Calculated properties

| formula | space group | case | theory | remark | result |
|---|---|---|---|---|---|
| amorphous SiO$_2$ with 4.1 OH/nm² | - | band of the skeletal bend at C bonded to three C and Ru (mixed with the antisymmetric Ru-C stretch of CH bonded to two C and Ru; one mode per cell) at the reacting site before the step O-H* + O-Ru(EtCp)* → (O)2Ru* + EtCpH (earlier: Ru(EtCp)(dmpd) binds at O-H and loses dmpd as Hdmpd; dmpd = 2,4-dimethylpentadienyl), 1.5 nm² cell | rev-vdW-DF2 | such values missed their lab check in r2SCAN+rVV10; one small patch, and a learned potential made the glass | harmonic vibrational frequency 579 cm⁻¹ |
| rutile GeO2 | P42/mnm | As on Ge's site next to N on O's site, charge 0, Cs symmetry, local vibrational mode: the only one | RPBE at r2SCAN's lattice | its lab check passed, but had no case like this | harmonic frequency 968 cm⁻¹ |
| molybdenite (moly disulfide) | P6$_3$/mmc | complex of O incorporated on the S sublattice and P incorporated on the S sublattice, 2H polytype, at the measured lattice, charge -1, C3v symmetry, local vibrational mode: the 2nd highest of 3, 2-fold degenerate | RPBE | may lie within the host's longitudinal optical band | harmonic frequency 470 cm⁻¹ |
| amorphous InGaZnO$_4$ with 6.9 OH/nm² | - | band of the skeletal bend at C bonded to three C and N (mixed with the rock of CH3 bonded to C; the 2nd highest in wavenumber of 3 such; one mode per cell) at the reacting site before the step O-SiH2(NHtBu)* + H2O → O-SiH2(OH)* + tBuNH2 (earlier: SiH2(NHtBu)2 binds at O-H and loses NHtBu as tBuNH2), 1.2 nm² cell | r2SCAN+rVV10 | such values missed their lab check in r2SCAN+rVV10; one small patch, and a learned potential made the glass | harmonic vibrational frequency 402 cm⁻¹; ν̃_harm with H replaced by ²H 341 cm⁻¹ |
| Ru(0001), with a quarter layer of O in hcp hollows (2×2) | - | band of the twist of CH2 bonded to C and Ru (mixed with the C-C stretch of CH bonded to two C and Pt; bend of CH bonded to two C and Pt; one mode per cell) at the reacting site after the step Pt(MeCp)Me3 → C9H15Pt* + H* (Pt(MeCp)Me3 dissociates at a C-H bond of the ring's methyl), 1.0 nm² cell | r2SCAN+rVV10 | such values missed their lab check in r2SCAN+rVV10; the product may have lower forms | harmonic vibrational frequency 1036 cm⁻¹; ν̃_harm with H replaced by ²H 785 cm⁻¹ |
| (0001) surface of β-Si$_3$N$_4$ bearing 6.0 NH$_2$ and 6.0 NH per square nanometer | - | band of the N-H stretch of weakly hydrogen-bonded NH bonded to two Si (2 modes per cell) at the reacting site before the step N-H* + B2H6 → N-B2H5* + H2, 1.5 nm² cell | DFT (PBEsol) | such values missed their lab check in r2SCAN+rVV10 | mean harmonic wavenumber weighted by IR intensity 3162 cm⁻¹ |
| clean (111) surface of iridium | - | band of the bend of OH bonded to two Ir (2 modes per cell) at the reacting site before the step OH* → O* + H* (earlier: OH is adsorbed alone), 1.0 nm² cell | r2SCAN+rVV10 | such values missed their lab check in r2SCAN+rVV10 | mean harmonic wavenumber weighted by IR intensity 743 cm⁻¹; ν̃_harm with H replaced by ²H 550 cm⁻¹ |
| 2H-WSe2 | P63/mmc | N on Se's site next to a vacancy of Se, 2H polytype, at the measured lattice, charge -1, C1 symmetry, local vibrational mode: the 2nd highest of 4 | DFT (PBEsol) | the ground state's spin is unsure | harmonic frequency 580 cm⁻¹ |